Ge1 Si2 (I-4m2), -2% (001) biaxial strain by r²SCAN -> E_strain 9.507 meV atom⁻¹, mean in-plane normal stress in the tension-positive convention -3.678 GPa
Li3 P1 Se3 Te1 (Cm), +0.75% (100) biaxial strain by PBEsol -> E_strain 0.391 meV atom⁻¹, mean in-plane normal stress in the tension-positive convention 0.349 GPa
Zn3S2Se (P3m1), -1.5% biaxial strain in the (0001) plane by PET-OMAD-S+D3(BJ) (machine-learned potential) -> E_strain 4.210 meV atom⁻¹, mean in-plane normal stress in the tension-positive convention -2.329 GPa
Cd5 S3 Se1 Te2 Zn1 (Cm), -2% (010) biaxial strain by Stillinger-Weber (force field) -> E_strain 7.628 meV atom⁻¹, mean in-plane normal stress in the tension-positive convention -2.271 GPa
half-Heusler titanium cobalt antimonide (F-43m), +1.5% biaxial strain parallel to (001), zero out-of-plane strain by PET-MAD-S 1.6 (machine-learned potential) -> E_strain 7.624 meV atom⁻¹, mean in-plane normal stress in the tension-positive convention 4.777 GPa
LaInTe2 (R3m), +2% uniaxial strain along [11-20] by r²SCAN -> E_strain 1.447 meV atom⁻¹, uniaxial stress (tension positive) 0.601 GPa
Ge4 Pb1 Sn1 (Imm2), under +6.75% shear between [010] and [100] by PET-OMAD-S (machine-learned potential) -> E_strain 5.290 meV atom⁻¹, shear stress τ 0.930 GPa
ZrO2 (P42/nmc), +3% shear strain between [100] and [001] by vdW-DF2 -> E_strain 0.287 meV atom⁻¹, shear stress τ 0.249 GPa
ZnPbSn2P3Sb (P1), -1% biaxial strain in the (100) plane by r²SCAN -> E_strain 0.791 meV atom⁻¹, mean in-plane normal stress in the tension-positive convention -0.464 GPa
wurtzite beryllium sulfide, +0.75% (11-20) biaxial strain by PBEsol -> E_strain 0.916 meV atom⁻¹, mean in-plane normal stress in the tension-positive convention 1.628 GPa
C3 Ge1 Si3 Sn5 (Cm), +1% (010) biaxial strain by CHGNet 0.3.0 (machine-learned potential) -> E_strain 1.176 meV atom⁻¹, mean in-plane normal stress in the tension-positive convention 0.925 GPa
copper(III) fluoride (CuF3) (C2/m), -1.6% (001) biaxial strain by PET-OMat-S+D3(BJ) (machine-learned potential) -> E_strain 2.608 meV atom⁻¹, mean in-plane normal stress in the tension-positive convention -2.087 GPa
C1 Ge1 Si6 Sn4 (C2), +2.4% biaxial strain parallel to (001), zero out-of-plane strain by HSE06 -> E_strain 13.99 meV atom⁻¹, mean in-plane normal stress in the tension-positive convention 3.962 GPa
beta-cristobalite-type germanium dioxide (I-42d), +3% biaxial strain parallel to (001), zero out-of-plane strain by r²SCAN -> E_strain 3.622 meV atom⁻¹, mean in-plane normal stress in the tension-positive convention 1.580 GPa
cesium hexafluoroaurate (CsAuF6) (R-3), -3% biaxial strain parallel to (10-10), zero out-of-plane strain by SevenNet-l3i5 (machine-learned potential) -> E_strain 3.725 meV atom⁻¹, mean in-plane normal stress in the tension-positive convention -1.094 GPa
Al1 Cu1 (P6/mmm), +2.4% strain applied along the [1-100] axis by HSE06 (remark: doubtful) -> E_strain 2.500 meV atom⁻¹
S4 Sn1 Ti1 (P3m1), -2% (0001) biaxial strain by PET-OMat-S+D3(BJ) (machine-learned potential) -> E_strain 8.663 meV atom⁻¹, mean in-plane normal stress in the tension-positive convention -3.437 GPa
Pb2Ti3O8 (C2/m), +1% biaxial strain in the (010) plane by PBEsol -> E_strain 1.262 meV atom⁻¹, mean in-plane normal stress in the tension-positive convention 1.457 GPa
Ag1 O2 Sc1 (P6_3/mmc), +1% (0001) biaxial strain by PET-OMAD-S (machine-learned potential) -> E_strain 1.907 meV atom⁻¹, mean in-plane normal stress in the tension-positive convention 2.217 GPa
MgHg3ZnTe5 (R3m), +2.4% uniaxial strain along [11-20] by PBEsol -> E_strain 2.249 meV atom⁻¹, uniaxial stress (tension positive) 0.921 GPa
ordered Mg0.5Zn0.5S0.75Te0.25 (Amm2), -3.6% strain applied along the [010] axis by r²SCAN -> E_strain 6.962 meV atom⁻¹, uniaxial stress (tension positive) -2.686 GPa
Cd4Zn3S6Se (R3m), -1% biaxial strain in the (0001) plane by Stillinger-Weber (force field) -> E_strain 2.130 meV atom⁻¹, mean in-plane normal stress in the tension-positive convention -1.505 GPa
scheelite-type barium tungstate (I4_1/a), under +2.4% shear between [110] and [001] by r²SCAN+rVV10 -> E_strain 0.883 meV atom⁻¹, shear stress τ 0.714 GPa
SiGe (P-4m2), +2% uniaxial strain along [100] by MACE-MPA-0 (machine-learned potential) -> E_strain 3.122 meV atom⁻¹, uniaxial stress (tension positive) 2.277 GPa
B2 Ge1 Mg1 N4 (I-42m), +1.2% strain applied along the [100] axis by MACE-MPA-0 (machine-learned potential) -> E_strain 0.823 meV atom⁻¹, uniaxial stress (tension positive) 2.572 GPa
Al2 As2 In1 N1 (P3m1), -1.5% (0001) biaxial strain by LDA -> E_strain 5.067 meV atom⁻¹, mean in-plane normal stress in the tension-positive convention -2.821 GPa
Be2Sn2PAs3 (C2), -1.5% biaxial strain in the (001) plane by r²SCAN -> E_strain 4.448 meV atom⁻¹, mean in-plane normal stress in the tension-positive convention -2.245 GPa
NaCl-type strontium oxide, +0.5% strain applied along the [110] axis by PET-OMAD-S (machine-learned potential) -> E_strain 0.172 meV atom⁻¹, uniaxial stress (tension positive) 0.664 GPa
K1 S2 Sb1 (C2/c), -1.5% strain applied along the [010] axis by PBEsol -> E_strain 0.265 meV atom⁻¹, uniaxial stress (tension positive) -0.202 GPa
ordered GaP0.5Sb0.5 (R3m), -2.4% strain applied along the [0001] axis by PET-MAD-S 1.6 (machine-learned potential) -> E_strain 5.278 meV atom⁻¹, uniaxial stress (tension positive) -2.876 GPa
α-lead dioxide (Pbcn), +0.5% strain applied along the [100] axis by PBEsol -> E_strain 0.092 meV atom⁻¹, uniaxial stress (tension positive) 0.435 GPa
As1 Ba4 Br1 Cl1 Rh1 (P2/m), +2% strain applied along the [010] axis by r²SCAN+D3(BJ) -> E_strain 1.770 meV atom⁻¹, uniaxial stress (tension positive) 0.810 GPa